Computed values

crystal; symmetry; system; theory; remark; result
KSbF₆ (potassium antimony hexafluoride); Fm3̄m; -; DFT-r2SCAN; -; volume 22.9 Å³/atom
CdPb₂S₂Se; Cm; -; DFT-r2SCAN; -; volume 26.9 Å³/atom
Fe3CoMn2; P4/mmm; at 10 GPa; PBEsol+DMFT; -; "largest lasting moment of a d shell in the paramagnet 0.647 μB; largest instantaneous moment of a d shell 2.085 μB; mass enhancement of the quasiparticles 1.771"
AuIrS2; R-3m; -; DFT-HSE06; -; calculated band gap 2.08 eV
In₃Sc; I4/mmm; constrained to the YIn₃ lattice; HSEsol; -; calculated band gap 0.00 eV
ZrTi2InB; P4/mmm; -; DFT-HSE06; -; formation energy -0.48 eV/atom
PdRhWV; Pmmm; -; MACE-MPA-0 (machine-learned potential); without LO-TO splitting; highest zone-center phonon frequency 213 cm-1
PbZr₃; P6₃/mmc; constrained to the Zr₃Ga lattice; r2SCAN+rVV10; -; density of states within about 0.2 eV of the Fermi level 0.726 states/eV per atom